Compound  Symmetry  Theory  Result
K10O3I4  I4/mmm, No. 139  r²SCAN+rVV10  shortest K–O bond length 2.54 Å; shortest K–I bond length 3.55 Å
Na2Cd(SO4)2  C2/c, No. 15  r2SCAN  density-of-states mass of conduction electrons 0.57 mₑ; Nc at room temperature 1.1e+19 cm⁻³; energy of the next conduction band above the lowest one 1.29 eV; mh* 3.4 mₑ; hole density-of-states effective mass 5.4 mₑ; Nv at room temperature 3.2e+20 cm⁻³
Ba2PdPt3Bi4  P-4m2  r²SCAN+rVV10  bare plasma frequency ωpl 3.80 eV; rms electron group velocity at EF 5.06 ×10⁵ m/s; ρ0λ product 19.4 ×10⁻¹⁶ Ω m²; minimum plasma energy ħω_p 2.04 eV; maximum plasma frequency 4.42 eV; resistivity scaling figure of merit ρλ for the best axis 14.3 ×10⁻¹⁶ Ω m²
Ru2NbIn  P4/mmm  r2SCAN  resistivity–mean free path product along the worst axis 82.0 ×10⁻¹⁶ Ω m²
C18H18N4O6  P1, No. 1  r²SCAN+rVV10  valence-band separation Ev1 − Ev2 0.51 eV
NpFeCoP2  I-4m2, No. 119  r2SCAN  EFG Vzz (Fe) -0.59 ×10²¹ V/m²; Fe-site field-gradient asymmetry parameter 0.87; EFG Vzz (Co) 0.16 ×10²¹ V/m²; Co-site field-gradient asymmetry parameter 0.26; Co NQCC (absolute value) 1.62 MHz; max. NQR freq. (Co) 0.344 MHz
RbFeSeS  C2/m, No. 12  r²SCAN+rVV10  density-of-states mass of conduction electrons 11 mₑ; Nc at room temperature 9.2e+20 cm⁻³; energy separation to the next conduction band of the same spin 0.00 eV; mh* 1.2 mₑ; hole density-of-states effective mass 1.9 mₑ; Nv at room temperature 6.4e+19 cm⁻³
Pd2AgGa6  C2/m, No. 12  r2SCAN  imaginary part of the interband dielectric function at 3 eV 16; imaginary part of the interband dielectric function at 5 eV 6.4